DFT results

When a freestanding HfO$_{2}$ membrane with (101) faces and 6 cation layers, derived from the tetragonal P42/nmc polymorph (indices based on a 3.6 × 3.6 × 5.2 Å unit cell, no adsorbates, 2 In_Hf + 1 V_O per 45 Å² cell, dopants at the slab center) is calculated with r2SCAN+rVV10 (remark: not checked against measurements; the doped film is only metastable; includes a rearrangement of a face), the solution energy per indium atom from bixbyite In$_{2}$O$_{3}$, releasing monoclinic HfO$_{2}$ is 0.544 eV per In and the vacuum-level step change abs(ΔE$_{vac}$(doped) − ΔE$_{vac}$(undoped)) is 0.26 eV.

We ran PBEsol on r2SCAN+rVV10 geometries on a free-standing (101) film of 6 cation layers cut from anatase (I41/amd) TiO2 (2×1 cell, bare, doped with 2 In for Ti and 1 O vacancy per 39 Å² cell, dopants in the outermost cation layer) (remark: not checked against measurements) and found that its solution energy (taking up bixbyite In2O3 and giving off rutile TiO2) is 1.162 eV per In and its vacuum-level step change ΔΔE_vac (doped minus undoped, dopant side minus opposite side) is -0.56 eV.